Compound & Case & Method & Remark & Gibbs energy of the second transition state relative to the separated reactants (Si-O forms, Ge-O forms, Si-Ge breaks and O-O breaks, 25 °C) [kJ/mol] \\
\hline
aqueous H$_{2}$O$_{2}$ oxidation, with HCl participating, of the Si–Ge bond in a cluster mimicking SiGe (Si(GeH$_{3}$)$_{2}$(OH)-GeH$_{3}$) & 3 further explicit waters, etchant at 1 mol/L, its parts already together, multistep oxidation & r²SCAN-D4/SMD//B3LYP-D4 & this method missed its lab check; a structure keeps a stray imaginary mode & 77.8 \\